PET-MAD-S 1.6 (machine-learned potential) run on tetragonal Pd₄Sr₂As₃Sb (P4̄m2) (remark: without LO-TO splitting) finished: top zone-centre optical mode = 207 cm-1
PBEsol run on Sc2MnAuC (P4/mmm) (remark: not the ground state; without LO-TO splitting) finished: top zone-centre optical mode = 787 cm-1
MACE-MPA-0 (machine-learned potential) run on Cd3Zn4S5Se2 (R3m) (remark: without LO-TO splitting) finished: top zone-centre optical mode = 307 cm-1
MACE-MPA-0 (machine-learned potential) run on Al4BN4As (R3m) (remark: without LO-TO splitting) finished: top zone-centre optical mode = 800 cm-1
PBEsol run on monoclinic Al₈Pt₄IrAg (P2/m) (remark: without LO-TO splitting) finished: top zone-centre optical mode = 395 cm-1
PBEsol run on rhombohedral CuK₄RbSb₂ (R3̄m) (remark: without LO-TO splitting) finished: top zone-centre optical mode = 246 cm-1
PBEsol run on Ag2CdGeS2Se2 (Fmm2) (remark: without LO-TO splitting) finished: top zone-centre optical mode = 339 cm-1
PET-OMAD-S (machine-learned potential) run on rhombohedral GaVSe₂ (R3̄m) (remark: without LO-TO splitting) finished: top zone-centre optical mode = 371 cm-1
SevenNet-0 (machine-learned potential) run on SnSi7 (P-4m2) (remark: without LO-TO splitting) finished: top zone-centre optical mode = 420 cm-1
PET-OMat-S (machine-learned potential) run on rhombohedral Mn₂Ag₂NiO₆ (R3̄) (remark: not the ground state; without LO-TO splitting) finished: top zone-centre optical mode = 543 cm-1
PET-OMat-S (machine-learned potential) run on tetragonal Pd₂Ti₅ (I4/mmm) (remark: without LO-TO splitting) finished: top zone-centre optical mode = 270 cm-1
r2SCAN run on alpha-ThSi2-type lanthanum disilicide (remark: without LO-TO splitting) finished: top zone-centre optical mode = 416 cm-1
PET-OMat-S (machine-learned potential) run on Ag2InBi2 (P21/m) (remark: without LO-TO splitting) finished: top zone-centre optical mode = 122 cm-1
PET-OMat-S (machine-learned potential) run on Ta2Mo3 (I4/mmm) (remark: without LO-TO splitting) finished: top zone-centre optical mode = 258 cm-1
MACE-MPA-0+D3(BJ) (machine-learned potential) run on Pb2Mg2S3Se (R3m) (remark: without LO-TO splitting) finished: top zone-centre optical mode = 319 cm-1
PBEsol run on V7Co (Im-3m) (remark: without LO-TO splitting) finished: top zone-centre optical mode = 301 cm-1
PBEsol run on Nb3GaC2 (P63/mmc) (remark: without LO-TO splitting) finished: top zone-centre optical mode = 655 cm-1
PET-OMat-S (machine-learned potential) run on Li2MgBeN2 (R3m) (remark: without LO-TO splitting) finished: top zone-centre optical mode = 740 cm-1
PET-OMat-S (machine-learned potential) run on monoclinic Fe₂CuSe₄ (C2/m) (remark: without LO-TO splitting) finished: top zone-centre optical mode = 274 cm-1
MACE-MPA-0 (machine-learned potential) run on cubic AlNi₄U (F4̄3m), (001)-plane biaxial strain: +3%, cell clamped out of plane (remark: without LO-TO splitting) finished: top zone-centre optical mode = 297 cm-1
PET-OMat-S (machine-learned potential) run on tetragonal Sn₅AuSb₄ (I4/mmm) (remark: without LO-TO splitting) finished: top zone-centre optical mode = 125 cm-1
PET-OMat-S (machine-learned potential) run on Fe3IrN (Pm-3m) (remark: without LO-TO splitting) finished: top zone-centre optical mode = 521 cm-1
PBEsol run on rhombohedral Al₄ZnAs₄S (R3m) (remark: without LO-TO splitting) finished: top zone-centre optical mode = 442 cm-1
SevenNet-0 (machine-learned potential) run on Co3GeO4 (I-42m) (remark: without LO-TO splitting) finished: top zone-centre optical mode = 525 cm-1
PET-MAD-S 1.6+D3(BJ) (machine-learned potential) run on trigonal Pt₂HfS₃Se₃ (P3m1) (remark: without LO-TO splitting) finished: top zone-centre optical mode = 343 cm-1
PBEsol run on tetragonal Ir₄TaCa₂Si₃ (P4̄m2) (remark: without LO-TO splitting) finished: top zone-centre optical mode = 429 cm-1
PET-OMat-S (machine-learned potential) run on orthorhombic Ag₂Nb (Immm) (remark: without LO-TO splitting) finished: top zone-centre optical mode = 181 cm-1
optPBE-vdW run on monoclinic C₁₀H₁₆N₄O₄ (P2₁/c), at 3 gigapascals (remark: without LO-TO splitting) finished: top zone-centre optical mode = 3146 cm-1
SevenNet-0 (machine-learned potential) run on tetragonal Ir₃NbV₂ (P4/mmm) (remark: without LO-TO splitting) finished: top zone-centre optical mode = 258 cm-1
PBEsol run on monoclinic CdCu₂SiS₂Se₂ (C2) (remark: without LO-TO splitting) finished: top zone-centre optical mode = 478 cm-1
MACE-MPA-0 (machine-learned potential) run on tetragonal IrNb₂Ge₂ (P4/mbm) (remark: without LO-TO splitting) finished: top zone-centre optical mode = 243 cm-1
PET-MAD-S 1.6 (machine-learned potential) run on monoclinic Cu₂Si₂PBi₃ (C2) (remark: without LO-TO splitting) finished: top zone-centre optical mode = 432 cm-1